| compound | space group | case | theory | density of electronic states g(E) within roughly 0.4 eV on either side of the Fermi level [states/eV per atom] |
|---|---|---|---|---|
| Hf$_{3}$TaSe$_{8}$ | No. 164 | neutral O at an interstitial site, 36-atom cell | HISS | 0.173 |
| Ba$_{2}$Au$_{3}$Si | No. 25 | Ga on the Au site (next to 2 Si), 1 in 12 | LDA | 0.524 |